Calculated properties

Compound	Case	Functional	Remark	Result
single gas-phase pair of neutral Li and Ba atoms	lowest electronic state found, spin-unrestricted	scalar-relativistic r2SCAN	-	S² expectation value at an internuclear distance of 0.35 Å 3.75; S² expectation value at an internuclear distance of 0.4 Å 3.75; S² expectation value at an internuclear distance of 0.45 Å 0.84; S² expectation value at an internuclear distance of 0.5 Å 3.75; S² expectation value at an internuclear distance of 0.6 Å 3.76; S² expectation value at an internuclear distance of 0.7 Å 3.76
InGaZnO₄ with an amorphous structure	O atom (bonded to 1 In and 2 Ga; 2.32 Å from the defect) at interstitial H (charge +1; as a hydroxyl; nearest metals Zn at 2.5 Å, Ga at 2.5 Å, In at 2.6 Å, In at 3.4 Å and In at 3.4 Å)	r2SCAN meta-GGA	not checked against measurements; a learned potential made the glass; without the cell's charged background, about 0.2 eV higher per unit of positive charge; with the core hole its sign may differ	ΔE_B(O 1s, initial state) with respect to the pristine-film O average 0.30 eV; initial-state contribution to the O 1s binding energy shift, referenced to the same atom with no defect present 0.30 eV
a 3-atom Ir cluster on bare hexagonal La2O3(0001)	lowest form found, including any reaction with the surface	DFT (PBEsol)	the same calculation in r2SCAN+rVV10 missed its lab check; may include a change of the surface itself; it reacts with the surface, and a lower structure may well be missing	island binding energy per atom with respect to well-separated adatoms (> 0 if bound) 1.66 eV; E_form per atom (vs. bulk metal) 2.87 eV; average binding energy per atom of the supported cluster, free-atom reference (positive = bound) 5.51 eV
(011̄2) face of α-AlF₃ after addition of one AlF₃ formula unit	added Al atom (originally bonded to 5 F) carrying 1 Me2amd (the surface has 1 F fewer; Me2amd = N,N'-dimethylacetamidinate), 1.92 nm² cell	r2SCAN+rVV10	a state may be metastable	net Bader charge on the Al atom 2.60 e; total Bader charge on the ligands -0.74 e; Δz(Al), outward positive 0.47 Å; d_min(Al–surface) 1.74 Å; no. of Al-surface bonds left 2